Simulation summary

PtCu6Zn (space group P4/mmm, no. 123)
functional: PBEsol
density of states within about 0.2 eV of the Fermi level: 0.292 states/eV per atom
shear modulus (Hill average): 60.28 GPa
Young's modulus (Hill average): 162.2 GPa
elastic constant C11: 290.8 GPa
elastic constant C12: 90.91 GPa
elastic constant C13: 148.3 GPa

PtCoO2 (space group R-3m), +2.4% biaxial strain in the (0001) plane
functional: vdW-DF-C09
remark: doubtful: the average over energy may be far from the value at the Fermi level itself, and can even change the other way
density of states within about 0.2 eV of the Fermi level: 0.161 states/eV per atom